DFT results

Task: estimate the MACE-MPA-0 (machine-learned potential) result for Ba₃Mg₃Pd₃ZnCd₂ (space group No. 8).
Answer: volume 28.5 Å³/atom

Task: estimate the BEEF-vdW result for HfPt₄Se₉Te (space group No. 156).
Answer: volume 24.9 Å³/atom